Simulation summary

Formula	Case	Functional	Remark	Direction-averaged optical permittivity
tetragonal (P42/nmc) ZrO2 with Y on 6.25% of the cation sites, Ti on 3.12% of the cation sites and compensating vacancies on 1.56% of the O sites	stress-free, one quasi-random Zr29Y2TiO63 cell	DFT (PBEsol)	not checked against measurements	5.53
HfO2:Al,Ge (P21/c monoclinic), Al on 12.5% and Ge on 6.25% of cation sites, compensating vacancies on 3.12% of O sites	σ = 0, single SQS configuration, Hf26Al4Ge2O62	r²SCAN+rVV10	not checked against measurements	4.34
tetragonal HfO2 in P42/nmc with Si at 6.25% of the cation sites and uncompensated O vacancies at 1.56% of the O sites	σ = 0, single SQS configuration, Hf30Si2O63	DFT (PBEsol)	not checked against measurements; the tetragonal cell is distorted, and is tetragonal only on average	5.23
monoclinic Hf0.5Zr0.5O2, space group P21/c, with La on 12.5% and Nb on 12.5% of cation sites	σ = 0, single SQS configuration, Hf12Zr12La4Nb4O64	DFT-LDA	not checked against measurements	5.40
aluminum and niobium co-doped tetragonal-phase HfO2 (P42/nmc), at 6.25% and 6.25% of cation sites, respectively	σ = 0, single SQS configuration, Hf28Al2Nb2O64	HSE06 hybrid DFT	not checked against measurements; the tetragonal cell is distorted, and is tetragonal only on average; the cell is held, and may deform if free	4.36
polar orthorhombic ZrO2 (space group 29) with cation-site Sc at 12.5% and compensating O vacancies on 3.12% of the O sublattice	σ = 0, single SQS configuration, Zr28Sc4O62	r2SCAN meta-GGA	not checked against measurements; the polar phase is strongly distorted	4.92
Ce-doped t-ZrO2 (P42/nmc, 12.5% Ce on cation sites)	σ = 0, single SQS configuration, Zr28Ce4O64	DFT (PBEsol)	not checked against measurements	5.91
t-ZrO2 (space group P42/nmc) co-doped with 3.12% La and 3.12% Y on cation sites plus 1.56% compensating V_O per O site	σ = 0, single SQS configuration, Zr30LaYO63	DFT (PBEsol)	not checked against measurements	5.51